DFT results

| formula | space group | case | method | remark | result |
|---|---|---|---|---|---|
| SrCa2ZnN | Pmmm | C substituting for N, 1 in 6 | r2SCAN | - | a-axis lattice constant 4.893 Å; lattice parameter b 4.900 Å; c-axis lattice parameter 5.297 Å; avg. dopant–NN distance (6 neighbors) 2.580 Å; change in average atomic volume 1.866 % |
| VIr | C2/m | - | r2SCAN | - | a-axis lattice constant 3.881 Å; lattice parameter b 3.879 Å; c-axis lattice parameter 3.639 Å; density 14.74 g cm⁻³; mean distance to the closest neighbouring atom 2.660 Å; mean nearest-neighbour (NN) distance of iridium for a coordination number of 12 2.688 Å |
| double perovskite Ca2FeSbO6 | - | - | HSE06 | not the ground state | a-axis lattice constant 5.423 Å; lattice parameter b 5.547 Å; c-axis lattice parameter 9.431 Å |
| A15 Ta3Au | - | zirconium-on-tantalum substitution, 1 out of 24 | r2SCAN | - | a-axis lattice constant 5.222 Å; avg. dopant–NN distance (14 neighbors) 3.064 Å; change in average atomic volume 0.655 % |
| VMn3Se6 | R3 | - | PBEsol | not the ground state; doubtful | a-axis lattice constant 6.133 Å; c-axis lattice parameter 16.45 Å |
| Ag2SnTe3 | Cc | arsenic-on-tellurium substitution (site 3 of 3), 1 out of 18 | r2SCAN | - | a-axis lattice constant 7.818 Å; lattice parameter b 13.69 Å; c-axis lattice parameter 7.835 Å; avg. dopant–NN distance (4 neighbors) 2.543 Å; change in average atomic volume -1.665 % |
| 1T-HfTe2 | P-3m1 | Ta substituting for Hf, 1 in 9 | r²SCAN+D3(BJ) | - | a-axis lattice constant 3.934 Å; c-axis lattice parameter 6.768 Å; avg. dopant–NN distance (6 neighbors) 2.820 Å; change in average atomic volume -1.905 % |
| Ag3Ni3TeO8 | C2/m | - | r2SCAN | - | a-axis lattice constant 10.35 Å; lattice parameter b 6.021 Å; c-axis lattice parameter 7.245 Å |
| ordered W0.5Mo0.5 | P4/nmm | - | r2SCAN | - | a-axis lattice constant 4.469 Å; c-axis lattice parameter 6.318 Å |
| Rb2NaRuF6 | Fm-3m | - | PBEsol | - | a-axis lattice constant 8.495 Å |
| Al6Ge5 | R-3c | selenium-on-germanium substitution (4-fold site), 1 out of 30 | r2SCAN | - | a-axis lattice constant 11.45 Å; c-axis lattice parameter 11.69 Å; avg. dopant–NN distance (4 neighbors) 2.586 Å; change in average atomic volume 0.060 % |
| ZrSnS2Te2 | - | bromine-on-sulfur substitution (next to 2 Sn and 1 Zr) in a sheet, 1 out of 12 | r2SCAN | - | a-axis lattice constant 3.853 Å; lattice parameter b 6.938 Å; geometric thickness (center to center of the outermost atoms) 3.659 Å; avg. dopant–NN distance (3 neighbors) 3.035 Å; relative change in area per atom 1.687 % |
| LiTaCoGa | F-43m | - | r2SCAN | - | a-axis lattice constant 5.871 Å |
| Sn4GeS4Se6 | P3m1 | - | r²SCAN+D3(BJ) | - | a-axis lattice constant 3.715 Å; c-axis lattice parameter 30.45 Å |
| ordered Cd0.25Hg0.75Te | Pmn21 | aluminum-on-mercury substitution (site 2 of 2), 1 out of 12 | r2SCAN | - | a-axis lattice constant 9.297 Å; lattice parameter b 8.052 Å; c-axis lattice parameter 7.592 Å; avg. dopant–NN distance (4 neighbors) 2.665 Å; change in average atomic volume 0.090 % |
| B1 ZrC | - | germanium-on-carbon substitution, 1 out of 16 | r2SCAN | - | a-axis lattice constant 4.762 Å; avg. dopant–NN distance (6 neighbors) 2.524 Å; change in average atomic volume 3.220 % |
| ordered GaP0.5As0.5 | - | film, in (110) orientation,, film thickness ~10 Å | PBEsol | - | a-axis lattice constant 6.775 Å; lattice parameter b 9.604 Å; mean distance to the closest neighbouring atom 2.367 Å; geometric thickness (center to center of the outermost atoms) 9.656 Å |
| Ba2CoN2 | - | (001) film, about 13 Å thick (on the ordered crystal's own axes) | PBEsol | - | a-axis lattice constant 4.015 Å; mean distance to the closest neighbouring atom 2.154 Å; geometric thickness (center to center of the outermost atoms) 10.06 Å |
| W5RuIr4 | P4/mmm | - | r2SCAN | - | a-axis lattice constant 2.761 Å; c-axis lattice parameter 19.48 Å; density 20.00 g cm⁻³; mean distance to the closest neighbouring atom 2.748 Å; minimum nearest-neighbour distance 2.738 Å |
| Y2Sc4Sn3O2 | I4/mmm | arsenic-on-tin substitution (8-fold site), 1 out of 9 | r2SCAN | - | a-axis lattice constant 4.368 Å; c-axis lattice parameter 23.95 Å; avg. dopant–NN distance (8 neighbors) 2.868 Å; change in average atomic volume -1.667 % |
| In4Al2P3As3 | P3m1 | - | r2SCAN | - | a-axis lattice constant 4.145 Å; c-axis lattice parameter 20.33 Å |
| Ba3NiSb2O9 | P-3m1 | bismuth-on-antimony substitution, 1 out of 4 | r2SCAN | - | a-axis lattice constant 5.791 Å; c-axis lattice parameter 7.151 Å; avg. dopant–NN distance (6 neighbors) 2.215 Å; change in average atomic volume 2.058 % |
| TaSe2 | - | chlorine-on-selenium substitution in a sheet, 1 out of 24 | r2SCAN | - | a-axis lattice constant 3.463 Å; geometric thickness (center to center of the outermost atoms) 3.372 Å; avg. dopant–NN distance (3 neighbors) 2.598 Å; relative change in area per atom -0.279 % |
| Sr2Zn4GeSi3 | P-4m2 | - | r2SCAN | - | a-axis lattice constant 4.299 Å; c-axis lattice parameter 10.49 Å |
| Ta3Ir5 | Cmmm | - | r2SCAN | - | a-axis lattice constant 7.729 Å; lattice parameter b 8.064 Å; c-axis lattice parameter 3.964 Å |
| HfTi2Ga2 | P4/mbm | Hg substituting for Ga, 25% Hg | r2SCAN | - | a-axis lattice constant 7.399 Å; c-axis lattice parameter 3.243 Å; avg. dopant–NN distance (11 neighbors) 2.926 Å; change in average atomic volume 3.911 % |
| LaIr2SnGe | P4/nmm | - | r2SCAN | - | a-axis lattice constant 4.429 Å; c-axis lattice parameter 10.43 Å |
| Sr2Pt4AlGe3 | P-4m2 | Si substituting for Ge (4-fold site), 1 in 12 | r2SCAN | - | a-axis lattice constant 4.350 Å; c-axis lattice parameter 10.32 Å; avg. dopant–NN distance (4 neighbors) 2.473 Å; change in average atomic volume -0.389 % |
| Ga4GeSb2Te | I-42m | phosphorus-on-antimony substitution, 1 out of 10 | r2SCAN | - | a-axis lattice constant 6.010 Å; c-axis lattice parameter 12.04 Å; avg. dopant–NN distance (4 neighbors) 2.418 Å; change in average atomic volume -1.798 % |
| Al2B5N7 | C2 | lead-on-aluminum substitution, 1 out of 6 | r2SCAN | - | a-axis lattice constant 8.743 Å; lattice parameter b 3.891 Å; c-axis lattice parameter 6.104 Å; avg. dopant–NN distance (4 neighbors) 2.104 Å; change in average atomic volume 3.993 % |
| Ag3PSe4 | Pmn21 | chromium-on-phosphorus substitution, 1 out of 4 | r2SCAN | - | a-axis lattice constant 7.979 Å; lattice parameter b 7.312 Å; c-axis lattice parameter 6.700 Å; avg. dopant–NN distance (4 neighbors) 2.304 Å; change in average atomic volume 0.240 % |
| Cs2CuAuBr6 | I4/mmm | - | HSE06 | - | a-axis lattice constant 7.830 Å; c-axis lattice parameter 11.58 Å; density 4.702 g cm⁻³; mean distance to the closest neighbouring atom 2.704 Å; minimum nearest-neighbour distance 2.275 Å |